Calculated properties

amorphous indium gallium oxide with an atomic In:Ga ratio of 1:1, O atom (bonded to 3 In; 3.19 Å from the defect) at an O vacancy with one H 3.2 Å away (charge -1; as H on metal; the missing O was bonded to 1 In and 2 Ga; the metals nearest to the vacant site are In at 1.7 Å, Ga at 1.7 Å, Ga at 2.2 Å, Ga at 2.6 Å and Ga at 3.5 Å) | DFT-r2SCAN (remark: not checked against measurements; a learned potential made the glass; metals trap two of the electrons, and in HSE06 such forms are almost never as stable as charge +1; includes a lasting rearrangement of the glass; without the cell's charged background, about 0.2 eV higher per unit of positive charge; with the core hole its sign may differ) | O 1s XPS binding energy shift (initial-state approximation) referenced to the mean of all O sites in the defect-free film -0.61 eV | initial-state chemical shift of the O 1s XPS binding energy from the same atom's defect-free value -0.31 eV
amorphous InGaZnO4 (a-InGaZnO4), O atom (bonded to 2 In and 1 Ga; 3.47 Å from the defect) at an O vacancy (charge +2; the missing O was bonded to 3 In; nearest metals In at 2.1 Å, In at 2.2 Å, In at 2.4 Å, Ga at 3.2 Å and In at 3.3 Å) | DFT-r2SCAN (remark: such values missed their lab check; a learned potential made the glass) | ¹⁷O C_Q 4.39 MHz | EFG asymmetry parameter η 0.13
Al0.25Ga0.75N coherently grown on (0001)-oriented GaN, Ga atom (bonded to 3 N at 1.96 to 2.00 Å; 1.9 Å from the defect's centre; 3.5 Å into the Al0.25Ga0.75N from the interface at the N face (000-1) of GaN) at an N vacancy (charge 0; spin moment 1 μB; 4.1 Å into the Al0.25Ga0.75N from the interface at the N face (000-1) of GaN) in a stack | PBEsol ΔSCF on HSE06 geometries (remark: atoms' shifts narrowly missed their lab check; one small model of the interface; the alloy is an ordered stand-in; includes this model's interface dipole) | Ga 2p initial-state shift with respect to the average binding energy in the interior of the GaN without the defect 0.34 eV | final-state shift ΔE_fin(Ga 2p) relative to the defect-free GaN interior mean -0.56 eV
Ta,N-codoped polar orthorhombic Hf0.5Zr0.5O2 (Pca2₁) with Ta on 12.5% of cation sites and N on 6.25% of anion sites, stress-free, one quasi-random Hf14Zr14Ta4O60N4 cell, uniform polarization reversal through the tetragonal structure | DFT-PBEsol (remark: the same calculation in r2SCAN+rVV10 missed its lab check; the tetragonal structure is distorted; real films switch at far lower fields) | intrinsic coercive field from max. dE/dP along the path, forward switching 14.5 MV/cm | backward intrinsic coercive field (maximum-slope estimate from the switching path) 14.7 MV/cm
Si3N4 (amorphous, 4.3 NH2 + 4.3 NH per nm²), C atom (in C6H18HfN3; bonded to 3 H and N; one of 6 alike) of the adsorbed product of the step N-H* + Hf(NMe2)4 → N-Hf(NMe2)3* + HNMe2, coverage 0.86 per nm² | r²SCAN ΔSCF on r²SCAN+rVV10 geometries (remark: not checked against measurements; one small patch, and a learned potential made the glass; the surface is metastable, as it has a lower form; the product may have lower forms) | core-level C 1s binding-energy shift relative to C bonded to 3 H and N in gaseous Hf(NMe2)4, a mean over 8 such atoms -1.00 eV | initial-state C 1s chemical shift relative to C bonded to 3 H and N in gaseous Hf(NMe2)4, averaged over 8 such sites -0.16 eV | ΔEFS for C 1s relative to C bonded to 3 H and N in gaseous Hf(NMe2)4, mean of 8 such atoms -0.84 eV
pristine Ir(111) slab, band of the symmetric C-H stretch of CH3 bonded to Si (3 modes per cell) at the reacting site before the step SiMe3* → SiMe2* + Me* (earlier: SiMe3(NMe2) dissociates at its bond to NMe2), 1.0 nm² cell | rev-vdW-DF2 (remark: not checked against measurements) | out-of-plane IR intensity per cell 9.2 km/mol
Os2Al3 (I4/mmm), free-standing 3.09 nm thick (101) film, 51 atomic layers, both faces Al-terminated and cut 0.59 Å above the next Al layer, 300 K, current along [010], by projection on atomic spheres | DFT-r2SCAN (remark: magnetic here, unlike the bulk, perhaps spuriously; functionals differ widely on its moments) | relative contribution of atomic layer 7 from the top (aluminum) to the ballistic conductance 0.4 % | relative contribution of atomic layer 8 from the top (osmium) to the ballistic conductance 4.3 % | relative contribution of atomic layer 9 from the top (osmium) to the ballistic conductance 4.0 % | relative contribution of atomic layer 10 from the top (aluminum) to the ballistic conductance 0.4 % | relative contribution of atomic layer 11 from the top (aluminum) to the ballistic conductance 0.2 % | relative contribution of atomic layer 12 from the top (aluminum) to the ballistic conductance 0.4 %
N-decorated V_O near the interface between the (001) face of monoclinic HfO2 and amorphous SiO2, 0.7 Å into the monoclinic HfO2 from interface 1 | DFT-HSE06 (remark: one site in one model; the defect moves or rebonds away from this site; this method missed its lab check) | isotropic 14N hyperfine parameter at the most spin-polarized atom in charge state +4 39.7 MHz
zircon (ZrSiO4), interstitial hydrogen neighboring phosphorus incorporated on the silicon sublattice, charge -1, spin 1/2, about C1 symmetry, nucleus: Zr with 8 O at 2.20 to 2.36 Å, with the most spin | r²SCAN on HSE06 geometries (remark: not checked against measurements; this charge is never the stable one) | e²qQ/h (⁹¹Zr) -39.8 MHz
rutile SnO2 (P42/mnm), cadmium incorporated on the tin sublattice, charge -1, spin 1/2, about C2h symmetry, nucleus: O with 2 Sn at 2.04 Å and 1 Cd at 2.15 Å, with the most spin, mean of 2 alike | DFT-HSE06 | p-orbital spin population in the atom's PAW sphere 0.228 electrons
HfO2 (Pca21), Si on Hf's site next to Si on Hf's site, charge +1, spin 1/2, about C1 symmetry, nucleus: O with 1 Si at 1.81 Å and 2 Hf at 2.32 to 2.65 Å, with the most spin | DD-PBE0 on HSE06 geometries (remark: a lower, rearranged state exists; the electron may be partly the host's own) | isotropic ¹⁷O hyperfine constant A_iso -46.4 MHz | axial component of the ¹⁷O hyperfine tensor, (A∥ − A_iso)/2 -112 MHz | oxygen-17 quadrupole coupling constant (QCC) -10.2 MHz | local spin population from Voronoi analysis 0.705 electrons
amorphous indium zinc oxide with an atomic In:Zn ratio of 1:5, O atom (bonded to 1 In and 3 Zn; 3.21 Å from the defect) at an O vacancy (charge +2; the missing O was bonded to 2 In and 2 Zn; nearest metals Zn at 2.0 Å, In at 2.4 Å, Zn at 2.6 Å, In at 2.9 Å and Zn at 3.3 Å) | HSE06 on r²SCAN geometries (remark: such values missed their lab check; a learned potential made the glass) | ¹⁷O C_Q 2.31 MHz
4H-SiC, interstitial ruthenium, net spin 1 μB at charge +1 and 0 μB at charge 0, in a metastable form at charge +1 | DFT-HSE06 (remark: one charge is never the lowest (negative U); such values missed their lab check) | luminescence band width at 0 K for capture of an electron by the defect with charge +1 0.42 eV | emission FWHM at 0 K for hole capture in charge state 0 0.37 eV
gaseous AlMe(OiPr), name: isopropoxo(methyl)aluminium | binary-encounter-Bethe (BEB) theory on G0W0 levels//ωB97X-D3(BJ) (remark: not checked against measurements) | electron impact energy at maximum σ_ion 70 eV
amorphous In-Ga-Zn-O (In:Ga:Zn = 1:2:1), O atom (bonded to 1 Ga and 2 Zn; 3.39 Å from the defect) at an O vacancy (charge +2; the missing O was bonded to 1 In and 2 Ga; nearest metals Ga at 2.0 Å, In at 2.4 Å, Ga at 3.0 Å, Ga at 3.1 Å and Ga at 3.2 Å) | DFT-r2SCAN (remark: such values missed their lab check; a learned potential made the glass; the sign means little, as η is near 1) | ¹⁷O C_Q 4.92 MHz | EFG asymmetry parameter η 0.97
amorphous Sc2O3, one Kr atom, at one cell's bottleneck, in a ring of 5 Sc and 5 O atoms, centred 1.29 Å from the nearest atom of the undisturbed glass, closest contact Kr to O 2.54 Å | r²SCAN+rVV10 (remark: not checked against measurements; a learned potential made the glass; bonds of the glass change; a lower path may be missing) | bottleneck energy of the easiest permeation path through the glass, relative to the permeant in vacuum 5.86 eV | energy barrier for diffusion along the easiest path through the glass (highest point minus lowest-energy site) 3.02 eV | zero-point energy correction to the permeation barrier 0.02 eV
α-cristobalite SiO2(101) with 4.9 single silanols per nm², band of the bend of OH bonded to Si (mixed with the Si-O stretch of OH bonded to Si; motion of the slab's own bonds; the 3rd highest in wavenumber of 3 such; one mode per cell) at the reacting site after the step Hf-O-H* + ZnEt2 → Hf-O-ZnEt* + C2H6 (earlier: HfCl4 binds at O-H and loses Cl as HCl, then H2O replaces the grafted group's Cl with OH, releasing HCl (three times)), 1.6 nm² cell | r²SCAN+rVV10 (remark: the product may have lower forms) | assigned motion's contribution to the vibrational band 62 %
C2H4 on an isolated h-BN monolayer (no support), coverage 0.74 per nm², intact | r²SCAN+rVV10 (remark: not checked against measurements) | binding energy to the surface (negative if bound) -0.19 eV
Mo(110)-(2×1) with 0.5 ML of O in threefold hollow sites, Cl atom (bonded to W, and to 2 Mo of the surface) of intact adsorbed WCl5, coverage 0.89 per nm² | RPBE ΔSCF on r²SCAN+rVV10 geometries (remark: its lab check passed, but had no case like this; partly dissociated, with a bond stretched by over 18%; at best metastable, as a reacted form is lower) | binding energy of the Cl 2p3/2 photoemission line (zero at the Fermi level, calibrated using one measured line) 198.74 eV
2H-WS2 (P63/mmc) with Te on 6.25% of the S sites (2.3×10²¹ cm⁻³), bulk layered crystal, periodic array of neutral dopants, at the undoped r2SCAN+rVV10 lattice | r²SCAN+rVV10 (remark: not checked against measurements) | mean linear eigenstrain of the cell 1.175 % | Δc/c upon cell relaxation 2.432 % | lattice strain ε⊥c for an unconstrained cell 0.547 % | dopant lattice expansion coefficient β = (Δa/a)/N 5.11 Å³ | calculated bandgap variation arising from impurity-induced lattice strain alone 0.120 eV
gas-phase dissociative electron attachment e⁻ + Nb(O)H(OiPr)2 → NbH(OiPr)2 + O⁻ | ωB97M-V//ωB97X-D3(BJ) (remark: not checked against measurements) | thermodynamic threshold energy at 0 K 6.04 eV
added Be atom in a-Pd80Si20, relaxed from the largest voids, mean over sites | PBEsol on r²SCAN geometries (remark: the same calculation in r2SCAN missed its lab check; a learned potential made the glass; single hops understate the barrier to diffusion) | energy barrier of the most facile single hop 0.72 eV
AbbA CaB-stacked HfSSe/GaSe heterobilayer with HfSSe on top, ordered S-Hf-Se from the bottom, sites lettered from the bottom, anions in capitals, strained to a common lattice | r²SCAN+rVV10 (remark: not checked against measurements) | valence band maximum with respect to the top-side vacuum level, at 0.17 of the Γ→K distance -6.060 eV | layer-projected weight of the valence band maximum (VBM) on layer 1 from the bottom 88 % | layer-projected weight of the valence band maximum (VBM) on layer 2 from the bottom 12 % | CBM energy at the M point referenced to the top-surface vacuum level -5.010 eV | layer-projected weight of the conduction band minimum (CBM) on layer 1 from the bottom 1 % | layer-projected weight of the conduction band minimum (CBM) on layer 2 from the bottom 99 %
amorphous gallium zinc oxide with an atomic Ga:Zn ratio of 1:2, O atom (neighbours Ga at 1.80 Å (which has 4 O), Ga at 1.84 Å (5 O), Zn at 2.01 Å (4 O)), defect-free, quenched sample 4, 1 eV broadening, energy scale calibrated to ZnO's measured peak | r²SCAN with half a core hole (remark: not checked against measurements; a learned potential made the glass) | σ_peak (O K-edge absorption, 1st of 5 peaks) 1.00 Mb | σ_peak (O K-edge, 2nd of 5 peaks) 1.02 Mb | O K-edge NEXAFS cross section at the 3rd of 5 maxima 1.08 Mb | peak absorption cross section σ_peak at the oxygen K edge (4th peak out of 5) 0.68 Mb | peak absorption cross section σ_peak at the oxygen K edge (5th peak out of 5) 0.66 Mb
amorphous indium gallium oxide with an atomic In:Ga ratio of 1:2, O atom (bonded to 2 In and 2 Ga; 3.01 Å from the defect) at an O vacancy holding one H (charge +1; as H on metal; the missing O was bonded to 3 Ga; nearest metals Ga at 1.9 Å, Ga at 2.3 Å, Ga at 2.7 Å, Ga at 2.9 Å and Ga at 2.9 Å) | LAK on r²SCAN geometries (remark: such values missed their lab check; a learned potential made the glass) | ¹⁷O C_Q 3.82 MHz
hydroxyl-terminated wurtzite ZnO(0001) with bridging OH at a surface density of 5.6 nm⁻², adsorbed product of the step OH* + tBuOH → OtBu* + H2O, coverage 0.92 per nm² | r²SCAN on r²SCAN+rVV10 geometries (remark: the slab has an unscreened polarization field; the product may have lower forms) | ΔE_vac (adsorbate-covered minus adsorbate-free surface) 0.18 eV
Si at the Σ19 (331)[1-10] symmetric tilt grain boundary in fcc Cu, substituting for Cu, 3.59 solute atoms per nm² | PBEsol + Landauer transport (remark: the same calculation in r2SCAN missed its lab check on pure metals' clean boundaries; may not be converged) | change in specific resistance relative to the clean grain boundary 0.094 fΩ m² | area-specific resistance 0.346 fΩ m² | average electron reflection coefficient 28.6 % | Landauer conductance per unit area 0.8267 ×10¹⁵ S/m²
interstitial N at the coincidence interface of Pnma NiSi(010) with Ta-terminated WC-type TaN(0001), one solute atom per 1.42 nm², matched at 5:19 surface cells, rotated by 7.4°, TaN strained by 3.5% and -3% | DFT-r2SCAN (remark: this method missed its lab check; an idealized interface, with no sites tried inside the TaN; the host has moments that may be an artifact; the conductor would break within itself first) | solute-induced change in the work of separation per solute atom in the Rice-Wang model, solute on the TaN side after fracture (negative = embrittling) -1.71 eV | shift in the work of separation per unit interface area due to segregation, for cleavage leaving the solute on TaN -0.19 J/m²
Ru (P63/mmc), Al_Ru-O_i pair, 96-site supercell, 3.15 Å apart, sharing 2 host neighbours, O beside 4 Ru | PBEsol on rescaled r²SCAN geometries (remark: not checked against measurements; may not be converged with the k-mesh) | pair binding energy (positive when binding is favorable) 0.055 eV
Mo3Si (Pm-3n), zirconium diffusing by the vacancy mechanism, on Mo's site, paired with a vacancy of Mo | PBEsol on r²SCAN geometries (remark: not checked against measurements; activation energies built on it missed their lab check) | 3D migration barrier 3.62 eV | energy of the highest solute–vacancy exchange transition state above the lowest-energy solute–vacancy pair 3.50 eV
HfC (Fm-3m), zinc incorporated on the hafnium sublattice, rich limits set by the pure elements or spontaneous vacancies, ignoring other compounds | optB86b-vdW on r²SCAN geometries (remark: not checked against measurements) | defect formation energy of dissolved Zn, Hf-rich chemical potentials, bulk Zn reference 5.86 eV | defect formation energy of dissolved Zn, C-rich chemical potentials, bulk Zn reference 4.44 eV
amorphous indium zinc oxide with an atomic In:Zn ratio of 1:1, In atom (neighbours O at 2.08, 2.17, 2.22, 2.34 and 2.36 Å; H at 1.83 Å; nearest metal Zn at 2.91 Å; 1.83 Å from the defect) at interstitial H (charge -1; as H on metal; nearest metals In at 1.8 Å, In at 1.9 Å, Zn at 2.9 Å, Zn at 3.0 Å and Zn at 3.2 Å) | LAK on r²SCAN geometries (remark: such values missed their lab check, which had only other elements; a learned potential made the glass; usually not the lowest form at this charge) | C_Q (e²qQ/h) of ¹¹⁵In -210 MHz | EFG asymmetry parameter η 0.80